ensemble Monte Carlo (on r²SCAN's valleys corrected by HSE06) gives AgCdGaTe3 (Cc, no. 9) (bands: hse06, direction: fastest, kelvin: 300, field: 100, length: 50) a peak drift velocity vp of electrons of 1.41 10⁷ cm/s, a percentage fall in electron velocity from its maximum on doubling the field of 34 %, a v_drift (electrons, F = 100 kV/cm) of 0.40 10⁷ cm/s and an average electron velocity over the first 50 nm at 100 kV/cm of 4.46 10⁷ cm/s.